Simulation summary

crystal & space group & system & method & result \\
\hline
BiEu$_{2}$S$_{4}$(0 0 1) & Pnma, #62 & S termination above S and Eu & r2SCAN & sphere-integrated magnetisation of the outermost europium atoms 6.58 μB \\
BaMnO$_{4}$B(0 0 1) & Pnma, #62 & O termination above B, 2 O, Ba and O & r2SCAN+U & sphere-integrated magnetisation of the outermost manganese atoms 3.25 μB \\
Cu$_{2}$La$_{2}$O$_{5}$(1 1 0) & Pbam, #55 & a half layer of O termination above La & r2SCAN & sphere-integrated magnetisation of the outermost copper atoms 0.46 μB \\
VTi$_{2}$C$_{2}$(0 1 0) & C2/m, #12 & VTi2C2 termination above VTi2C2 & r2SCAN & sphere-integrated magnetisation of the outermost vanadium atoms 0.70 μB \\
SnRhCrO$_{6}$(1 1 0) & P4$_{2}$nm, #102 & 3 O termination above Cr$_{2}$Rh$_{2}$Sn$_{2}$O$_{6}$ & r2SCAN & sphere-integrated magnetisation of the outermost rhodium atoms 0.35 μB \\
Pt$_{7}$Co(1 1 0) & Fm$\bar{3}$m, #225 & a half layer of Pt termination above CoPt$_{3}$ & r2SCAN & sphere-integrated magnetisation of the outermost platinum atoms 0.24 μB; sphere-integrated magnetisation of the outermost cobalt atoms 2.38 μB \\
6H-barium ruthenium trioxide(10$\bar{1}$0) & P6$_{3}$/mmc, #194 & a half layer of Ba$_{2}$Ru$_{2}$ termination above O & r2SCAN & sphere-integrated magnetisation of the outermost ruthenium atoms 0.69 μB \\
orthorhombic CoMnSi(1 0 0) & Pnma, #62 & Mn termination above Co & r2SCAN & sphere-integrated magnetisation of the outermost manganese atoms 3.74 μB; sphere-integrated magnetisation of the outermost cobalt atoms 1.22 μB \\